Simulation summary

Q: What does r2SCAN+rVV10 give for wurtzite GaN alloyed with Sc at 33.3% of cation sites, with Sc filling contiguous (0001) planes in turn (mechanically free, Ga32Sc16N48 cell, homogeneous polarity inversion along the layered hexagonal pathway) (remark: not checked against measurements)?
A: The polarisation switching barrier is 226.1 meV per formula unit and the energy difference between the reversed and initial states at fixed dopant positions is -3.2 meV per formula unit.

Task: estimate the DFT (r2SCAN) result for Ti-doped polar orthorhombic Hf0.5Zr0.5O2 (Pca2₁) with Ti on 3.12% of cation sites (cell relaxed to zero stress, single Zr16Hf15TiO64 SQS, lowest-energy polarization inversion path found with no imposed uniformity, 32 f.u.) (remark: not checked against measurements; its saddle is one of uniform reversal).
Answer: polarisation switching barrier 51.9 meV per formula unit

Task: estimate the HSE06 on r2SCAN+rVV10 geometries result for wz-AlN:Sc (50 at.% of cations) with Sc in unbroken [0001] columns (stress: 0, cell: Al24Sc24N48, polarization reversal path: lowest found without constraints, formula units switched: 48) (remark: not checked against measurements).
Answer: polarisation switching barrier 31.1 meV per formula unit

Q: What does HSE06 on r2SCAN+rVV10 geometries give for the polar o-phase of Hf0.5Zr0.5O2 (Pca2_1) with Ge substituting 3.12% of the cations and 3.12% of the O sites left vacant without charge compensation (fully relaxed at zero stress, one Zr16Hf15GeO62 special quasirandom structure, uniform switching path that exchanges the polar and spacer layers) (remark: not checked against measurements; may be too low, as this method's own top may lie elsewhere; another path to the same state is lower)?
A: The polarisation switching barrier is 48.0 meV per formula unit.

Task: estimate the DFT-PBEsol result for wurtzite AlN alloyed with La at 8.33% of cation sites, with La filling contiguous (0001) planes in turn (mechanically free, Al44La4N48 cell, homogeneous polarity inversion along the layered hexagonal pathway) (remark: not checked against measurements).
Answer: polarisation switching barrier 257.7 meV per formula unit, energy difference between the reversed and initial states at fixed dopant positions 0.0 meV per formula unit and ½ΔP on switching, c-axis component 126.3 μC/cm2

Q: What does r2SCAN+rVV10 give for polar orthorhombic (Pca21) Hf0.5Zr0.5O2 with Cr on 6.25% of the cation sites and compensating vacancies on 1.56% of the O sites (stress-free, one quasi-random Hf15Zr15Cr2O63 cell, uniform polarization reversal with oxygen crossing the cation planes, through Pbcm) (remark: not checked against measurements)?
A: The polarisation switching barrier is 187.9 meV per formula unit, the energy difference between the reversed and initial states at fixed dopant positions is 28.5 meV per formula unit and the ½ΔP on switching, c-axis component is 73.7 μC/cm2.

Task: estimate the HSE06 on r2SCAN+rVV10 geometries result for wz-GaN:Ca,Zr with 4.17% Ca and 4.17% Zr as percentages of all cation sites (cell relaxed to zero stress, single Ga44Ca2Zr2N48 SQS, lowest-energy polarization inversion path found with no imposed uniformity, 48 f.u.) (remark: not checked against measurements).
Answer: polarisation switching barrier 98.5 meV per formula unit

Q: What does DFT-PBEsol give for polar orthorhombic (Pca21) ZrO2 with Ge on 12.5% of the cation sites, with the dopants clustered on neighbouring sites (stress-free, Zr28Ge4O64 cell, uniform polarization reversal with oxygen crossing the cation planes, through Pbcm) (remark: not checked against measurements)?
A: The polarisation switching barrier is 166.4 meV per formula unit, the energy difference between the reversed and initial states at fixed dopant positions is -0.1 meV per formula unit and the ½ΔP on switching, c-axis component is 82.8 μC/cm2.

Q: What does HSE06 on r2SCAN+rVV10 geometries give for Ti-doped polar orthorhombic Hf0.5Zr0.5O2 (Pca2₁) with Ti on 6.25% of cation sites (film orientation (111), biaxial strain -3%, one Hf15Zr15Ti2O64 SQS, switching path: uniform, polar ↔ spacer layer swap) (remark: not checked against measurements)?
A: The polarisation switching barrier is 16.6 meV per formula unit.

Task: estimate the DFT (LDA) result for ZrO2 (polar orthorhombic Pca2₁) doped with Mg on 3.12% of the cation sublattice and charge-balanced by vacancies on 1.56% of O sites (-2% biaxially strained (001) film, disorder represented by a single Zr31MgO63 SQS, concerted polarization flip along the tetragonal pathway) (remark: not checked against measurements).
Answer: polarisation switching barrier 25.5 meV per formula unit, energy difference between the reversed and initial states at fixed dopant positions 9.1 meV per formula unit and ½ΔP on switching, c-axis component 56.4 μC/cm2

Q: What does r2SCAN+rVV10 give for wurtzite AlN containing 25 at.% scandium relative to total cations ((0001) film, -2% biaxial strain, one Al36Sc12N48 SQS, lowest-barrier unconstrained switching path found, 48 f.u.) (remark: not checked against measurements)?
A: The polarisation switching barrier is 87.3 meV per formula unit.

Q: What does r2SCAN+rVV10 give for Ce-doped polar orthorhombic HfO2 (Pca2₁) with Ce on 9.38% of cation sites (fully relaxed, one Hf29Ce3O64 SQS, uniform shift-across (SA) switching path through Pbcm, O passing through the cation planes) (remark: not checked against measurements)?
A: The polarisation switching barrier is 162.3 meV per formula unit, the energy difference between the reversed and initial states at fixed dopant positions is -0.2 meV per formula unit and the ½ΔP on switching, c-axis component is 70.4 μC/cm2.

Q: What does r2SCAN+rVV10 give for wz-AlN:Mg,Ta with 25% Mg and 12.5% Ta as percentages of all cation sites ((0001) film, 0% biaxial strain, one Al30Mg12Ta6N48 SQS, lowest-barrier unconstrained switching path found, 48 f.u.) (remark: not checked against measurements)?
A: The polarisation switching barrier is 62.8 meV per formula unit.

Task: estimate the DFT (r2SCAN) result for wurtzite Al0.75Sc0.25N containing 4.17 at.% gadolinium relative to total cations (cell relaxed to zero stress, single Al34Sc12Gd2N48 SQS, lowest-energy polarization inversion path found with no imposed uniformity, 48 f.u.) (remark: not checked against measurements).
Answer: polarisation switching barrier 69.3 meV per formula unit

Task: estimate the HSE06 on r2SCAN+rVV10 geometries result for polar orthorhombic (Pca21) ZrO2 with In on 6.25% of the cation sites and Nb on 6.25% of the cation sites (stress-free, one quasi-random Zr28In2Nb2O64 cell, uniform polarization reversal with oxygen crossing the cation planes, through Pbcm) (remark: not checked against measurements).
Answer: polarisation switching barrier 155.1 meV per formula unit

Task: estimate the DFT (r2SCAN) result for wurtzite Al0.67Sc0.33N with Si on 12.5% of the cation sites and compensating vacancies on 4.17% of the cation sites (stress-free, one quasi-random Al24Sc16Si6N48 cell, lowest unconstrained path found for polarization reversal in 48 formula units) (remark: not checked against measurements).
Answer: polarisation switching barrier 42.3 meV per formula unit